r2SCAN run on rhombohedral CoPtCu5 [R3m] finished: net spin moment = 0.26 μB per atom